DFT results

ordered Hf0.75Zr0.25O2 in No. 121 was studied in HSE06 hybrid DFT, where its calculated widest gap near the Fermi level equals 6.119 eV and its calculated gap between filled and empty levels equals 6.119 eV.